{"formula": "pristine Cu(111)", "case": "ordered monolayer of the phosphonic acid C12H27O3P (R-PO(OH)2 → RPO3H* + ½ H2, R = dodecyl)", "xc": "BEEF-vdW on rev-vdW-DF2 geometries", "remark": "this kind of calculation missed its lab check", "packing density with the lowest energy per molecule (out of 3.64, 4.55 and 5.21) [molecules/nm²]": 3.64}
{"formula": "bare monoclinic HfO2(-111) substrate", "case": "ordered monolayer of the sulfonic acid C10H5F17O3S (R-SO3H → RSO3* + H*, R = 1H,1H,2H,2H-perfluorodecyl, H* on a surface anion)", "xc": "optB88-vdW on rev-vdW-DF2 geometries", "remark": "this kind of calculation missed its lab check", "packing density with the lowest energy per molecule (out of 2.29 and 3.44) [molecules/nm²]": 2.29}